DFT results

Co3CrO8 (space group Cc) by r²SCAN+U -> net magnetic moment 0.00 μB per atom
RhIn6Sb2 (space group P-62m) by r²SCAN+rVV10 -> field gradient Vzz (Rh) 3.86 ×10²¹ V/m², field gradient's asymmetry (Rh) 0.00, field gradient Vzz (Sb) -7.55 ×10²¹ V/m², field gradient's asymmetry (Sb) 0.00, quadrupole coupling size (Sb) 99.1 MHz, highest NQR line (Sb) 29.7 MHz